r2SCAN predicts that interstitial H near the interface of monoclinic ZrO2(001) on amorphous SiO2 (0.9 Å into the amorphous SiO2 from interface 1, bonded to 1 O at charge +1, bonded to 1 Si at charge -1) (remark: one site in one model; a metastable level in HSE06; includes a wider rearrangement of the stack; the H stays a proton, with its electrons on the stack's own atoms; the same calculation in HSE06 missed its lab check) has an E(0/-1) − Ev, m-ZrO₂ of 2.37 eV.